DFT results

According to PBEsol ΔSCF on r²SCAN+rVV10 geometries, monoclinic ZrO<sub>2</sub>(001) after fluorination, with 7.5 F atoms/nm² in bridge sites (remark: its lab check passed, but had no case like this; its calibration, in a metal, may not carry over) has a core-level Zr 3d5/2 binding energy (interior line, about 5 Å deep, from the vacuum level, calibrated to one measured line) of 187.36 eV.